Calculated properties

[M11] GaAl3As3Bi (Pmm2): calculated energy gap = 5.31 eV